Calculated properties

- one H2O molecule on free-standing pristine monolayer InSe, at the transition state for permeation: r²SCAN+rVV10 (remark: bonds of the sheet break open; within the noise) real wavenumber along the path with the sheet held still 61 cm-1